Formula  Space group  System  measured  Theory  Result
beta-InSe  -  -  InSe (phase not stated): formation enthalpy = -118 kJ/mol (powder, 298.15 K, uncertainty 13 kJ/mol, auxiliary data not documented, oxygen combustion calorimetry)  DFT-LDA  formation enthalpy -0.47 eV/atom
KZnGaF6  P312, no. 149  -  -  r2SCAN meta-GGA  relative area of the {0001} form in the equilibrium morphology 10.5 %
Fe5Ge2(112) slab  C2/m, no. 12  -  -  r2SCAN meta-GGA  ΔE_O* (r2SCAN) -0.668 eV
MgAs2O6  P-31m  -  -  derived from HSE06, and from the study of doping limits (r2SCAN, against HSE06's band edges)  separation of the n-type and p-type Fermi-level pinning energies 3.37 eV
ordered Mg0.75Hg0.25O  Pmn2_1, no. 31  -  -  r2SCAN meta-GGA  Wulff shape flatness 1.076; fractional area of the dominant set of symmetry-equivalent faces on the Wulff polyhedron 21 %; area-averaged γ of the equilibrium crystal shape (ECS) 1.26 J m⁻²
Ag8In8Te7Se8Cl  C2, no. 5  -  -  GGA-PBEsol  mean atomic volume 30.2 A^3/atom
α-CoSn3  -  -  -  r2SCAN+rVV10  D_calc 8.36 g cm⁻³; E_compound − E_competing phases 40 meV atom⁻¹; cohesive energy 3.81 eV/atom; DOS at EF 0.33 per eV per atom
scheelite-type ScVO4  I4_1/a, no. 88  Ti on the vanadium site (Ti_V)  -  r2SCAN, against HSE06's band edges  defect donor level below the conduction band edge 2.96 eV; energy of the defect's acceptor level (E_VBM = 0) 1.02 eV; deepest defect level measured from the nearest band edge 1.02 eV